Calculated properties

H⁺ release from aqueous [Ba(NO3)(H2O)8]⁺ to form dissolved [Ba(NO3)(OH)(H2O)7], ligand, in any protonation state: nitrate by r2SCAN-D4/SMD//B3LYP-D4 with no outer waters and a literature proton hydration energy (remark: the same calculation in ωB97M-V/SMD missed its lab check; the method's mean absolute error on like measurements is 4.0 log units) -> acid dissociation exponent at 25 °C 16.7